Computed values

When the reaction [C4H9S]* + HfCpCl3 → Cl* + [C4H9S]Hf(C5H5)Cl2 (HfCpCl3 = trichloro(cyclopentadienyl)hafnium) at a full inhibitor layer of butanethiol (bound by BuSH + OH* → C4H9S* + H2O; 3.3 per nm²), less one molecule per cell, on a-HfO2 (6.7 OH/nm²) (1.19 nm² supercell, gas pressure 10 Pa) is calculated with transition-state theory on HSE06-D3(BJ)//r2SCAN+rVV10 (remark: not checked against measurements; an unconfirmed saddle; one patch of a glass that a learned potential made; with estimated vibrations), the lg(r_net / s⁻¹) per site, competing pathways excluded, T = 150 °C is -9.3, the lg(r_net / s⁻¹) per site, competing pathways excluded, T = 250 °C is -3.8 and the lg(r_net / s⁻¹) per site, competing pathways excluded, T = 350 °C is -0.8.